First-principles data

wurtzite AlN, Al on the N site, charge 0, spin 1, about C3v symmetry, nucleus: Al with 3 N at 1.90 Å and 1 Al at 2.29 Å, 2.29 Å from the atom with the most spin | r²SCAN on HSE06 geometries | ²⁷Al C$_Q$: -0.72 MHz | atomic spin population (Voronoi partitioning): -0.013 electrons
corundum (Al$_2$O$_3$), Fe-for-Al substitution, charge +2, spin 3/2, about C3 symmetry, nucleus: Al with 6 O at 1.82 to 2.03 Å, 2.68 Å from the atom with the most spin | DD-PBE0 on HSE06 geometries | ²⁷Al C$_Q$: 6.33 MHz | atomic spin population (Voronoi partitioning): 0.003 electrons